Computed values

[DD-r2SCAN] baddeleyite-type HfO₂, Pd at the Hf position (PdHf), total magnetic moment 1 μB for q = -1 and 0 μB for q = -2, metastable configuration at q = -1 (remark: a lower electronic state was found; such values missed their lab check): relaxation energy (charge -1, from the geometry of charge -2) = 1.03 eV, Huang Rhys factor (charge -1, from the geometry of charge -2) = 49, effective phonon energy (charge -1, along the -1/-2 configuration coordinate) = 16 meV, relaxation energy (charge -2, from the geometry of charge -1) = 1.78 eV, Huang Rhys factor (charge -2, from the geometry of charge -1) = 71, effective phonon energy (charge -2, along the -1/-2 configuration coordinate) = 22 meV
[HISS] alpha-quartz SiO2 (P3221), B on Si's site next to a vacancy of O, net spin 0 μB at charge +1 and 1 μB at charge 0, in a metastable form at charge +1 (remark: such values missed their lab check): relaxation energy (charge +1, from the geometry of charge 0) = 2.35 eV, Huang Rhys factor (charge +1, from the geometry of charge 0) = 59, effective phonon energy (charge +1, along the +1/0 configuration coordinate) = 36 meV, relaxation energy (charge 0, from the geometry of charge +1) = 3.08 eV, Huang Rhys factor (charge 0, from the geometry of charge +1) = 57, effective phonon energy (charge 0, along the +1/0 configuration coordinate) = 51 meV
[HISS] 4H-SiC, Au at the Si position (AuSi), at the h site of Si, total magnetic moment 2 μ_B for q = +1 and 3 μ_B for q = 0 (remark: such values missed their lab check): relaxation energy (charge +1, from the geometry of charge 0) = 0.25 eV, Huang Rhys factor (charge +1, from the geometry of charge 0) = 3.8, effective phonon energy (charge +1, along the +1/0 configuration coordinate) = 53 meV, relaxation energy (charge 0, from the geometry of charge +1) = 0.27 eV, Huang Rhys factor (charge 0, from the geometry of charge +1) = 3.9, effective phonon energy (charge 0, along the +1/0 configuration coordinate) = 56 meV
[DFT-r2SCAN] beta-Si₃N₄, Nb at the Si position (NbSi), total magnetic moment 2 μB for q = -1 and 1 μB for q = -2 (remark: such values missed their lab check): relaxation energy (charge -1, from the geometry of charge -2) = 1.22 eV, Huang Rhys factor (charge -1, from the geometry of charge -2) = 25, effective phonon energy (charge -1, along the -1/-2 configuration coordinate) = 44 meV, relaxation energy (charge -2, from the geometry of charge -1) = 0.85 eV, Huang Rhys factor (charge -2, from the geometry of charge -1) = 19, effective phonon energy (charge -2, along the -1/-2 configuration coordinate) = 37 meV
[DD-r2SCAN] diamond cubic Si (Fd-3m), B on Si's site next to Zn on Si's site, net spin 0 μB at charge -1 and 1 μB at charge -2 (remark: the pair isn't bound at some charges; such values missed their lab check): relaxation energy (charge -1, from the geometry of charge -2) = 0.23 eV, Huang Rhys factor (charge -1, from the geometry of charge -2) = 17, effective phonon energy (charge -1, along the -1/-2 configuration coordinate) = 14 meV, relaxation energy (charge -2, from the geometry of charge -1) = 0.26 eV, Huang Rhys factor (charge -2, from the geometry of charge -1) = 15, effective phonon energy (charge -2, along the -1/-2 configuration coordinate) = 17 meV
[HISS] monoclinic ZrO₂, In at the Zr position (InZr), total magnetic moment 1 μB for q = 0 and 0 μB for q = -1 (remark: the same atoms are lower as another defect; from an extrapolated curve; such values missed their lab check): relaxation energy (charge 0, from the geometry of charge -1) = 1.33 eV, Huang Rhys factor (charge 0, from the geometry of charge -1) = 34
[DFT-r2SCAN] zinc-blende SiGe, interstitial Si (Siᵢ), ordered compound, not a random alloy, M_tot(q = +1) = 1 μB, M_tot(q = 0) = 0 μB (remark: one charge is never the lowest (negative U); one charge would lose its carrier to a band; from an extrapolated curve; such values missed their lab check): relaxation energy (charge +1, from the geometry of charge 0) = 0.29 eV
[DFT-HSE06] ZnGaInO₄ (P2/m, no. 10), H-W pair (Hᵢ–W_In), cations ordered, In site, first shell of 6 O with mean distance 2.19 Å, m_tot = 1 μB at q = +3 and 2 μB at q = +2 (remark: the pair isn't bound at some charges; from an extrapolated curve; such values missed their lab check): relaxation energy (charge +2, from the geometry of charge +3) = 0.88 eV, Huang Rhys factor (charge +2, from the geometry of charge +3) = 20
[DD-r2SCAN] diamond-cubic Ge, H-vacancy pair (Hᵢ–V_Ge), total magnetic moment 1 μB for q = -2 and 0 μB for q = -3 (remark: less sure for a partly filled level; such values missed their lab check): relaxation energy (charge -2, from the geometry of charge -3) = 0.05 eV, Huang Rhys factor (charge -2, from the geometry of charge -3) = 3.4, effective phonon energy (charge -2, along the -2/-3 configuration coordinate) = 13 meV, relaxation energy (charge -3, from the geometry of charge -2) = 0.05 eV, Huang Rhys factor (charge -3, from the geometry of charge -2) = 3.7, effective phonon energy (charge -3, along the -2/-3 configuration coordinate) = 14 meV
[HISS] bixbyite In₂O₃ (Ia3̄, no. 206), S at the O position (SO), total magnetic moment 0 μB for q = +2 and 1 μB for q = +1 (remark: a lower electronic state was found; one charge is never the lowest (negative U); from an extrapolated curve; such values missed their lab check): relaxation energy (charge +1, from the geometry of charge +2) = 2.16 eV, Huang Rhys factor (charge +1, from the geometry of charge +2) = 80
[r2SCAN with HSE06 band edges] GeSi3 (P-4m2), K on Si's site, an ordered alloy, on the 2g site with 2 Si + 2 Ge neighbours at a mean 2.38 Å (remark: unreliable, as a larger cell changes the relaxation energy greatly; this method missed its lab check on levels): relaxation energy (electron capture at charge +1) = 0.12 eV, mean phonon energy (electron capture at charge +1) = 23 meV
[DFT-r2SCAN] A-La₂O₃, Al at the La position (AlLa), total magnetic moment 1 μB for q = +1 and 0 μB for q = 0 (remark: from an extrapolated curve; such values missed their lab check): relaxation energy (charge +1, from the geometry of charge 0) = 0.73 eV, Huang Rhys factor (charge +1, from the geometry of charge 0) = 30